Computed values

r²SCAN predicts that a Zn atom (bonded to 5 O; 2.87 Å from the defect) at an O vacancy holding two H (charge 0; as two H on metals; the missing O was bonded to 2 Ga and 1 Zn; nearest metals Zn at 1.8 Å, Ga at 2.0 Å, Ga at 2.2 Å, In at 3.6 Å and Zn at 3.7 Å) in amorphous InGaZnO4 (cooled at 270 K/ps) (remark: such values missed their lab check; a learned potential made the glass; includes a lasting rearrangement of the glass) has a ⁶⁷Zn C_Q of 15.5 MHz and a ηQ of 0.52.